AsGeY₂, film with its surfaces parallel to the (010) planes, about 11 Å thick, orientation given in the ordered crystal's axes, with lutetium in place of the outermost yttrium; r2SCAN; calculated bandgap 0.00 eV
pyrochlore iridate Ir₂O₇Y₂, selenium incorporated on the oxygen sublattice (Se_O) (next to 2 Ir), 1 out of 28; optB88-vdW (remark: doubtful: it includes the strain energy of another functional's geometry); substitution energy E_sub 5.08 eV